{"formula": "Ni2Si", "sg": "Pnma", "case": "dissolved Cd, rich limits set by the pure elements or spontaneous vacancies, ignoring other compounds", "xc": "optB86b-vdW on r2SCAN geometries", "remark": "not checked against measurements; the whole cell distorts, so it may depend on the cell's size; this route is in doubt", "Ni-rich equilibrium activation enthalpy of interstitial diffusion, with its most stable site as the zero of energy [eV]": 5.89, "Si-rich equilibrium activation enthalpy of interstitial diffusion, with its most stable site as the zero of energy [eV]": 4.55}